Within PBEsol, the point defect Cd_Cu in tetragonal La4CuZn (P4/mmm) (1/4 substitution) is found to have a density of states within about 0.4 eV of the Fermi level of 1.183 states/eV per atom.
tetragonal Ru8GeSi7 (P4/mmm) was studied in r2SCAN, where its density of states within about 0.4 eV of the Fermi level equals 0.151 states/eV per atom.